DFT results

| compound | symmetry | system | theory | nearest-neighbor Ti-S distance (charge state 0) [Å] | off-centre displacement of the Ti atom at charge 0 [Å] | nearest-neighbor Ti-S distance (charge state -1) [Å] | off-centre displacement of the Ti atom at charge -1 [Å] |
|---|---|---|---|---|---|---|---|
| 1T-hafnium disulphide | P-3m1 | titanium atom occupying a hafnium lattice site (TiHf) | hybrid DFT (HSE06) | 2.44 | 0.01 | 2.49 | 0.00 |